optB88-vdW//rev-vdW-DF2 gives the Mo(CH2CHCH2)4 + H → Mo(CH2CHCH2)3 + CH3CHCH2 reaction with all species adsorbed on Mo(110) (remark: the same calculation in rev-vdW-DF2 missed its lab check; a lower path, on which other bonds change too, may exist; only an estimate, as no saddle converged; further bonds break past the saddle) an activation barrier from the separately adsorbed reactants of 1.55 eV. optB88-vdW//rev-vdW-DF2 gives the reaction of a surface-bound acac ligand with one O adatom yielding surface-bound CH3C(O)CHC(CH2)O and OH on the (10-15) face of Ru (acac: acetylacetonate) (remark: the same calculation in rev-vdW-DF2 missed its lab check) an activation barrier from the separately adsorbed reactants of 1.40 eV. r2SCAN+rVV10//rev-vdW-DF2 predicts that the reaction Ir(cod)* + O* → Ir* + cyclo[CH(O)CH2CH2CHCHCH2CH2CH]* on Ir(111) (cod: 1,5-cyclooctadiene) (remark: the same calculation in rev-vdW-DF2 missed its lab check; only an estimate, as no saddle converged) has an activation barrier from the separately adsorbed reactants of 3.15 eV.